We ran ωB97X-D3(BJ) on the gas-phase ligand-exchange reaction PtHCl(CO)2 + BH3 → PtH2(CO)2 + BH2Cl and found that its distance between the newly bonded Pt and H atoms in the first product is 1.60 Å, its Mayer bond order between the newly bonded Pt and H atoms in the first product is 0.85 and its Hirshfeld atomic charge of platinum in product 1 is 0.11 e.